r2SCAN+rVV10 gives MoCl5 adsorbed on a full inhibitor layer of butylsilane (bound by SiH3(nBu) → SiC4H11* + ½ H2; 4.7 per nm²) on bare W(110) (1.48 nm² cell) (remark: the adsorbed precursor is ionized, so this holds only at about one per cell) a shortest distance from the molecule's Cl to an inhibitor's H of 2.79 angstrom, a h(Mo) of the precursor above the uppermost heavy atom of the unperturbed layer of 2.0 angstrom and a Bader net charge of the adsorbate of -0.58 e. rev-vdW-DF2//r2SCAN+rVV10 predicts that dicarbonyl(cyclopentadienyl)(ethyl)ruthenium adsorbed on a full inhibitor layer of aniline (bound by aniline → C6H6N* + ½ H2; 5.4 per nm²) on bare Cu(111) (1.48 nm² cell) (remark: not checked against measurements) has an E_ads of the molecule (negative = bound) of -0.43 eV. transition-state theory on r2SCAN+rVV10 predicts that HfCl4 adsorbed on a full inhibitor layer of methanesulfonic acid (bound by MeSO3H → CH3SO3* + ½ H2; 5.7 per nm²), less one molecule per cell, on bare ruthenium(0001) (1.57 nm² cell, gas at 10 Pa) (remark: not checked against measurements; a better pose may have been missed; the inhibitors move aside, over an unknown barrier; with estimated vibrations) has a common logarithm of the fraction of sites occupied by the intact molecule at equilibrium at 250 °C, disregarding reactions of -0.5. ωB97M-V//r2SCAN+rVV10 gives methoxo(methyl)bis(methylcyclopentadienyl)hafnium adsorbed on a full inhibitor layer of ethanol (bound by EtOH + OH* → C2H5O* + H2O; 5.9 per nm²), less one molecule per cell, on amorphous HfO2 with 6.7 OH/nm² (1.19 nm² cell) (remark: not checked against measurements; one patch of a glass that a learned potential made) an E_ads of the molecule (negative = bound) of -1.11 eV. rev-vdW-DF2//r2SCAN+rVV10 predicts that the reaction Mo(CO)6 → Mo(CO)5* + CO* at a full inhibitor layer of butanoic acid (bound by nPrCOOH → C4H7O2* + ½ H2; 5.6 per nm²), less one molecule per cell, on clean (100) surface of TiN (1.78 nm² cell) (remark: not checked against measurements; from a constrained structure, not a true saddle) has a ΔE‡ relative to the separated reactants of 1.53 eV, a ΔE‡ (from the adsorbed state) of 1.85 eV and a TS energy on the inhibited surface relative to that on the uninhibited surface, each at its best site of 2.11 eV. transition-state theory on r2SCAN+rVV10 gives the reaction O-H* + MoCl5 → O-MoCl4* + HCl at a full inhibitor layer of phenylphosphonic acid (bound by PhPO3H2 + OH* → PC6H6O3* + H2O; 3.6 per nm²) on amorphous Al2O3 with 7.2 OH/nm² (1.11 nm² cell, gas at 10 Pa) (remark: not checked against measurements; a higher saddle may lie on the way; one patch of a glass that a learned potential made; the slab has a lower form; with estimated vibrations) a log10 of the prefactor of the reaction from the adsorbed state in s⁻¹ at 400 °C of 10.3 and a log10 of the rate constant from the adsorbed state in s⁻¹ at 400 °C of -17.0. transition-state theory on ωB97M-V//r2SCAN+rVV10 predicts that H2O adsorbed on a full inhibitor layer of CF3COOH (bound by CF3COOH + OH* → C2O2F3* + H2O; 3.4 per nm²) on amorphous SiO2 with 4.1 OH/nm² (1.45 nm² cell) (remark: r2SCAN+rVV10 missed its lab check on layers' densities and losses; one patch of a glass that a learned potential made; the slab has a lower form) has an Arrhenius activation energy of molecular desorption at 250 °C of 0.43 eV, a log10 of the rate coefficient for molecular desorption in s⁻¹ at 150 °C of 10.8, a log10 of the rate coefficient for molecular desorption in s⁻¹ at 250 °C of 11.8, a log10 of the rate coefficient for molecular desorption in s⁻¹ at 350 °C of 12.4 and a log10 of the rate coefficient for molecular desorption in s⁻¹ at 450 °C of 12.9.